Simulation summary

Q: What does PBEsol on HSE06 geometries give for the complex formed by a C self-interstitial and a C self-interstitial in cubic diamond (carbon) (charge -1, spin 1/2, about C1 symmetry, nucleus: C with 3 C at 1.28 to 1.41 Å, part of the defect, 2.36 Å from the atom with the most spin)?
A: The ¹³C Fermi contact term a is 4.29 MHz, the b(¹³C) (where A∥ = a + 2b) is 0.66 MHz and the Voronoi spin population of the atom is 0.006 electrons.

Q: What does transition-state theory on r2SCAN+rVV10 give for methoxo(methyl)bis(methylcyclopentadienyl)hafnium adsorbed on a full inhibitor layer of ethanol (bound by EtOH → C2H5O* + ½ H2; 4.7 per nm²) on pristine Cu(111) (A = 1.48 nm² per cell) (remark: not checked against measurements; with estimated vibrations)?
A: The log10 k_des (k_des in s⁻¹) for desorption of the intact molecule at 150 °C is 12.5.

Task: estimate the HSE06 result for the complex formed by N substituting for O and F at an interstitial site in indium gallium zinc oxide (InGaZnO₄) (space group P2/m, no. 10) (cations ordered, energetically most favourable configuration at each charge) (remark: the pair may not be bound; not checked against measurements).
Answer: ΔV_rel (q = -1, E_F = E_V) 8.7 Å³ and relaxation volume in charge state -1 with the Fermi level at the conduction band minimum 5.0 Å³

Q: What does HSE06 on r2SCAN geometries give for silicon dioxide (SiO₂) (space group P3₁21, no. 152) (low-quartz structure, uniaxial strain ⊥ (112̄0), laterally clamped) (remark: not checked against measurements)?
A: The ideal strength under uniaxial strain (estimated at the r2SCAN peak strain) is 44.2 GPa.

Q: What does PBEsol on r2SCAN+rVV10 geometries give for TiO₂ in the anatase structure with Ti-site substitution of 1 Si per 8 f.u. (relaxed to zero stress, P4̄2m symmetry, referred to the ideal anatase cell with a ≤ b) (remark: this method missed its lab check)?
A: The optical relative permittivity parallel to a is 6.41, the high-frequency dielectric constant along b is 6.41 and the ε_∞ along c is 6.04.

Q: What does HSE06-D3(BJ)//r2SCAN+rVV10 with a ωB97M-V cluster correction give for the reaction N-H* + MoF6 → N-MoF5* + HF (first ligand exchange) on β-Si3N4(0001) with 6.0 NH2 and 6.0 NH per nm² (1.50 nm² cell) (remark: not checked against measurements; other bonds change too)?
A: The reaction energy ΔE, separated reactants → separated products is -1.17 eV, the E_rxn with the gaseous product still adsorbed, relative to the separated reactants is -1.02 eV and the E_des of the gaseous product is -0.15 eV.

Q: What does r2SCAN+rVV10 give for the wurtzite-structure ZnO (101̄0) facet taken from the bare state to a surface loading of 17.9 H atoms per nm² (surface area of 1.34 nm² per cell) (remark: a rebuilt layer, which a real surface needn't reach; from a provisional projection)?
A: The ICOHP(H-O), mean for added H bonded to 1 O is -9.37 eV and the average H–O ICOBI of added H atoms coordinated to 1 O is 0.77.

Q: What does r2SCAN+rVV10 give for the reaction Si (adatom) + Sb (top layer) → Si (top layer) + Sb (adatom) (incorporation of an adatom) on clean 2×1 Si(001) with all top-layer sites occupied by antimony (A = 2.36 nm² per surface cell)?
A: The average Si adatom–substrate bond length is 2.59 Å.

Q: What does r2SCAN+rVV10 give for a 5-atom Ag cluster on θ-TaN(0001) with a full layer of NH in the sites of the next N (lowest-energy structure found, unreacted with the surface) (remark: this method missed its lab check; a larger cell may hold a lower, longer shape; the program warned about an electronic state; the slab's magnetism may be an artefact; an idealized termination)?
A: The energy released per atom when isolated adatoms aggregate into the cluster (positive if exothermic) is 1.25 eV, the energy cost of splitting off one atom as an isolated adatom is 1.77 eV, the energy per atom relative to the bulk metal is 1.39 eV, the per-atom atomisation energy of the adsorbed cluster into gas-phase atoms, leaving the clean slab is 1.78 eV and the ΔE of fission into supported clusters of size 3 and 2 is 1.37 eV.

Q: What does r2SCAN ΔSCF give for an O atom (neighbours Ga at 1.84 Å (which has 3 O), Zn at 1.98 Å (4 O), Zn at 2.01 Å (4 O), Zn at 2.26 Å (5 O); 2.86 Å from the defect) at an O vacancy (charge 0; the missing O was bonded to 2 Ga and 1 Zn; nearest metals Ga at 1.4 Å, Ga at 1.6 Å, Zn at 1.7 Å, Zn at 3.3 Å and Zn at 3.4 Å) in Ga-Zn-O in the amorphous phase (Ga:Zn at. ratio 1:5) (remark: not checked against measurements; a learned potential made the glass)?
A: The O 1s BE shift vs. mean O BE of the defect-free film is -0.22 eV.

Q: What does HSE06 give for an Al atom (bonded to 5 O at 1.78 to 1.98 Å; 5.5 Å into the amorphous Al2O3 from the interface) in a stack of Al2O3 on Ga-terminated GaSb(001) (remark: one small model of the interface)?
A: The ground-state IAO charge of Al is 1.34 e.

Q: What does ωB97X-D3(BJ) give for gaseous TiF4⁻ (doublet, anion of: titanium tetrafluoride)?
A: The center-to-ligand Ti-F separation is 1.865 Å, the smallest F–Ti–F bond angle is 103 deg and the maximum bond angle θ(F-Ti-F) is 123 deg.

Task: estimate the rev-vdW-DF2 result for the reaction H2O* + O* → 2 OH* on Si-terminated C49-TiSi2(021) (axes a < c < b) (remark: not checked against measurements).
Answer: reaction energy at infinite separation of the adsorbed species -0.95 eV

Task: estimate the LDA result for parallel-stacked bilayer SnSe₂ (AbC AbC) (registry given bottom first, anions in caps) (remark: not checked against measurements).
Answer: energy of the valence band top measured from the vacuum level above -6.038 eV and CBM vs. vacuum (top surface) -5.514 eV

Task: estimate the rev-vdW-DF2 result for CH₃CCHC* → CH₂CCHC* + H* on Ru(101̄5) (remark: not checked against measurements).
Answer: reaction energy at infinite separation of the adsorbed species -0.13 eV

Q: What does r²SCAN give for an Mo atom dissolved interstitially in amorphous HfSiO₄ (charge state q = 0, lowest-energy site per supercell, averaged over supercells) (remark: a learned potential made the glass; charge or spin leaves the guest in some cells)?
A: The Bader charge of Mo is 1.20 e and the total spin moment of the cell is 3.3 μB.

Task: estimate the LDA result for HfO₂ (polar orthorhombic Pca2₁) doped with Sr on 3.12% of the cation sublattice and charge-balanced by vacancies on 1.56% of O sites (epitaxially strained to the (001) plane of the polar phase at -3% biaxial strain, in its own lowest-energy orientation, single Hf₃₁SrO₆₃ SQS) (remark: not checked against measurements).
Answer: computed energy band gap (counting any defect levels) 3.69 eV

Task: estimate the RPBE//rev-vdW-DF2 result for MoOI4 adsorbed on Mo/Si-terminated tetragonal MoSi2(110) (remark: the same calculation in rev-vdW-DF2 missed its lab check).
Answer: E_ads (negative if bound) -4.09 eV and formation energy (reference phases: Mo(s), HI(g), H₂O(g), H₂(g)) -4.99 eV

Task: estimate the r²SCAN result for a freestanding 0.71 nm (100) film of cobalt disilicide (CoSi₂) (space group Fm3̄m, no. 225) (5-atomic-layer slab, Si termination on both surfaces, ordered N overlayer adsorbed on the upper one at a coverage of 7.1 atoms/nm², 300 K, current ∥ [011], atomic-sphere projection).
Answer: fraction of the ballistic conductance carried by the adsorbed N atoms 2.3 %, fraction of the ballistic conductance carried by layer 1 from the top (Si) 4.6 %, fraction of the ballistic conductance carried by layer 2 from the top (Co) 16.7 %, fraction of the ballistic conductance carried by layer 3 from the top (Si) 6.2 %, fraction of the ballistic conductance carried by layer 4 from the top (Co) 44.1 % and fraction of the ballistic conductance carried by layer 5 from the top (Si) 26.1 %

Task: estimate the RPBE//rev-vdW-DF2 result for Rh(CH₂CHCH₂)₃* dissociation to Rh(CH₂CHCH₂)₂(CH₂CHCH)* + H* on CH₂CHCH₂/Rh(111) with 3.2 CH₂CHCH₂ species/nm² (in-plane cell area 1.57 nm²) (remark: the reactant is unbound in this method, so this means little).
Answer: forward activation barrier from the adsorbed reactant 2.97 eV

Task: estimate the B2GP-PLYP-D3(BJ)//ωB97X-D3(BJ) result for the gas-phase dissociative electron attachment e⁻ + Li(MeCp) → Li + MeCp⁻ (remark: not checked against measurements).
Answer: thermodynamic threshold (T = 0 K) 1.84 eV

Q: What does HSE06 ΔSCF give for an In atom (bonded to 4 O at 2.07 to 2.29 Å and 1 N at 2.14 Å; bonded to the added N; 1.1 Å into the amorphous InGaZnO4 from the interface) at an O vacancy with added N (charge -1; 2.5 Å into the amorphous InGaZnO4 from the interface) in a stack of amorphous Al₂O₃ on an amorphous InGaZnO₄ substrate (remark: atoms' shifts narrowly missed their lab check; one small model of the interface; includes a wider rearrangement of the stack)?
A: The defect-induced shift in the In 3d binding energy of the same atom is -0.75 eV.

Q: What does r2SCAN-D4//ωB97X-D3(BJ) give for the gas-phase ion-pair formation e⁻ + 4-FC6H4NH2 → C6H6N⁺ (SMILES Nc1cc[c]cc1) + F⁻ + e⁻ (parent molecule: 4-fluoroaniline) (remark: not checked against measurements)?
A: The thermodynamic threshold (T = 0 K) is 9.49 eV.

Q: What does r2SCAN+rVV10 give for the removal of one surface atom as AlI3(g) on initially clean Al(110) after adsorption of 4.4 I atoms per nm² (surface area of 0.90 nm² per cell) (remark: not checked against measurements; an upper bound)?
A: The ΔE_removal at the most favorable site found, with any ligands drawn from the surface is 2.48 eV.